Computed values

Q: What does hybrid DFT (HSE06) give for TlZrS2F in P2_1/m?
A: The theoretical bandgap energy is 1.90 eV.

Q: What does hybrid DFT (HSE06) give for La4Te3S4 in C2/m?
A: The theoretical bandgap energy is 2.43 eV.